Calculated properties

Compound; Case; Theory; Remark; Result
amorphous InGaZnO4; "In atom (bonded to 6 O; 3.39 Å from the defect) at interstitial H (charge -1; as a hydroxyl; nearest metals Zn at 2.3 Å, Zn at 2.5 Å, Zn at 2.6 Å, In at 2.7 Å and Ga at 3.3 Å)"; HSE06 on r²SCAN geometries; "such values missed their lab check, which had only other elements; a learned potential made the glass; it may ionize in a larger cell; metals trap two of the electrons, and in HSE06 such forms are almost never as stable as charge +1"; indium-115 quadrupolar coupling C_Q -112 MHz
amorphous multicomponent oxide with In, Ga and Zn cations in a mole ratio of 4:2:3; In atom (bonded to 6 O at 2.16 to 2.25 Å), defect-free, melt-quenched sample 5; DFT-r2SCAN; "such values missed their lab check, which had only other elements; a learned potential made the glass"; "indium-115 quadrupolar coupling C_Q -90 MHz; electric field gradient asymmetry parameter 0.89"
amorphous In-Ga-Zn oxide (In:Ga:Zn = 10:1:1); "In atom (bonded to 5 O; 3.39 Å from the defect) at interstitial H (charge +1; as a hydroxyl; nearest metals In at 2.5 Å, In at 2.7 Å, Ga at 2.7 Å, In at 2.8 Å and In at 2.9 Å)"; HSE06 on r²SCAN geometries; "such values missed their lab check, which had only other elements; a learned potential made the glass; includes a lasting rearrangement of the glass"; indium-115 quadrupolar coupling C_Q 198 MHz
amorphous multicomponent oxide with In, Ga and Zn cations in a mole ratio of 3:1:1; In atom (bonded to 6 O at 2.06 to 2.60 Å), defect-free, melt-quenched sample 3; LAK on r²SCAN geometries; "such values missed their lab check, which had only other elements; a learned potential made the glass"; indium-115 quadrupolar coupling C_Q 224 MHz
amorphous multicomponent oxide with In, Ga and Zn cations in a mole ratio of 5:1:6; In atom (bonded to 6 O at 2.13 to 2.36 Å), defect-free, melt-quenched sample 4; DFT-r2SCAN; "such values missed their lab check, which had only other elements; a learned potential made the glass"; "indium-115 quadrupolar coupling C_Q 215 MHz; electric field gradient asymmetry parameter 0.88"
amorphous In-Ga oxide (In:Ga = 2:1); "In atom (bonded to 6 O; 3.64 Å from the defect) at an O vacancy (charge +2; the missing O was bonded to 2 In and 2 Ga; nearest metals Ga at 2.2 Å, In at 2.6 Å, In at 2.7 Å, Ga at 2.7 Å and Ga at 3.4 Å)"; HSE06 on r²SCAN geometries; "such values missed their lab check, which had only other elements; a learned potential made the glass"; indium-115 quadrupolar coupling C_Q -222 MHz
amorphous ternary oxide containing indium and zinc in a mole ratio of 5 to 1; "In atom (bonded to 5 O; to 6 O without the defect; 2.75 Å from the defect) at interstitial H (charge +1; as a hydroxyl; nearest metals Zn at 2.2 Å, In at 2.5 Å, In at 2.5 Å, Zn at 2.7 Å and In at 2.8 Å)"; DFT-r2SCAN; "such values missed their lab check, which had only other elements; a learned potential made the glass"; "indium-115 quadrupolar coupling C_Q 253 MHz; electric field gradient asymmetry parameter 0.49"
amorphous multicomponent oxide with In, Ga and Zn cations in a mole ratio of 2:1:1; "In atom (with a share of the trapped electrons; neighbours O at 2.11, 2.11, 2.35 and 2.43 Å; nearest metal Ga at 2.74 Å; 2.82 Å from the defect) at interstitial H (charge -1; as a hydroxyl; nearest metals In at 2.5 Å, In at 2.7 Å, Zn at 2.7 Å, In at 2.8 Å and Ga at 3.0 Å)"; LAK on r²SCAN geometries; "such values missed their lab check, which had only other elements; a learned potential made the glass; metals trap two of the electrons, and in HSE06 such forms are almost never as stable as charge +1; includes a lasting rearrangement of the glass"; "indium-115 quadrupolar coupling C_Q -379 MHz; electric field gradient asymmetry parameter 0.56"
amorphous multicomponent oxide with In, Ga and Zn cations in a mole ratio of 3:1:2; "In atom (bonded to 5 O; 3.72 Å from the defect) at an O vacancy holding one H (charge +1; as H on metal; the missing O was bonded to 3 In and 1 Zn; nearest metals Zn at 1.7 Å, In at 2.2 Å, In at 2.5 Å, In at 2.6 Å and In at 3.4 Å)"; LAK on r²SCAN geometries; "such values missed their lab check, which had only other elements; a learned potential made the glass; includes a lasting rearrangement of the glass"; indium-115 quadrupolar coupling C_Q -164 MHz
amorphous ternary oxide containing indium and zinc in a mole ratio of 2 to 1; "In atom (bonded to 6 O; 2.57 Å from the defect) at interstitial H (charge +1; as a hydroxyl; nearest metals Zn at 2.3 Å, In at 2.6 Å, In at 2.6 Å, Zn at 2.6 Å and In at 2.9 Å)"; LAK on r²SCAN geometries; "such values missed their lab check, which had only other elements; a learned potential made the glass"; indium-115 quadrupolar coupling C_Q -289 MHz
amorphous multicomponent oxide with In, Ga and Zn cations in a mole ratio of 4:1:1; "In atom (bonded to 5 O; 2.47 Å from the defect) at an O vacancy holding two H (charge +2; as one H on metal and a hydroxyl; the missing O was bonded to 3 In and 1 Zn; nearest metals Zn at 1.9 Å, In at 2.1 Å, In at 2.2 Å, In at 2.4 Å and In at 3.6 Å)"; LAK on r²SCAN geometries; "such values missed their lab check, which had only other elements; a learned potential made the glass; the sign means little, as η is near 1"; indium-115 quadrupolar coupling C_Q -241 MHz
amorphous ternary oxide containing indium and gallium in a mole ratio of 1 to 1; "In atom (bonded to 5 O; 3.83 Å from the defect) at an O vacancy holding one H (charge +1; as H on metal; the missing O was bonded to 1 In and 2 Ga; nearest metals Ga at 1.7 Å, In at 2.2 Å, Ga at 2.8 Å, In at 3.4 Å and Ga at 3.6 Å)"; LAK on r²SCAN geometries; "such values missed their lab check, which had only other elements; a learned potential made the glass; includes a lasting rearrangement of the glass"; indium-115 quadrupolar coupling C_Q -298 MHz
amorphous multicomponent oxide with In, Ga and Zn cations in a mole ratio of 1:2:1; In atom (bonded to 6 O at 2.14 to 2.41 Å), defect-free, melt-quenched sample 2; LAK on r²SCAN geometries; "such values missed their lab check, which had only other elements; a learned potential made the glass"; indium-115 quadrupolar coupling C_Q 210 MHz
amorphous multicomponent oxide with In, Ga and Zn cations in a mole ratio of 2:2:1; "In atom (bonded to 6 O; to 5 O without the defect; 3.30 Å from the defect) at interstitial H (charge -1; as H on metal; nearest metals Zn at 1.9 Å, In at 1.9 Å, In at 2.1 Å, In at 3.2 Å and In at 3.3 Å)"; DFT-r2SCAN; "such values missed their lab check, which had only other elements; a learned potential made the glass; usually not the lowest form at this charge"; "indium-115 quadrupolar coupling C_Q -159 MHz; electric field gradient asymmetry parameter 0.36"
amorphous In-Ga oxide (In:Ga = 3:1); "In atom (bonded to 6 O; 3.34 Å from the defect) at interstitial H (charge -1; as a hydroxyl; nearest metals Ga at 2.4 Å, Ga at 2.5 Å, In at 2.7 Å, Ga at 2.8 Å and In at 3.0 Å)"; DFT-r2SCAN; "such values missed their lab check, which had only other elements; a learned potential made the glass; it may ionize in a larger cell; metals trap two of the electrons, and in HSE06 such forms are almost never as stable as charge +1; includes a lasting rearrangement of the glass"; "indium-115 quadrupolar coupling C_Q 251 MHz; electric field gradient asymmetry parameter 0.75"
amorphous multicomponent oxide with In, Ga and Zn cations in a mole ratio of 5:1:3; "In atom (bonded to 5 O and 1 H; to 6 O without the defect; 1.98 Å from the defect) at an O vacancy holding one H (charge -1; as H on metal; the missing O was bonded to 2 In, 1 Ga and 1 Zn; nearest metals Ga at 2.0 Å, In at 2.2 Å, In at 2.2 Å, Zn at 2.3 Å and In at 3.4 Å)"; DFT-r2SCAN; "such values missed their lab check, which had only other elements; a learned potential made the glass; it may ionize in a larger cell; metals trap two of the electrons, and in HSE06 such forms are almost never as stable as charge +1"; "indium-115 quadrupolar coupling C_Q 214 MHz; electric field gradient asymmetry parameter 0.30"